Crystal & Space group & System & Functional & Result \\
\hline
GeSi3Ti2 & Pmmn & - & DFT (r2SCAN) & ΔHf -0.50 eV per atom \\
SbTe & P-3m1 & (0001) surface & DFT (r2SCAN) & adsorption energy E_ads of H at the r2SCAN level 0.93 eV \\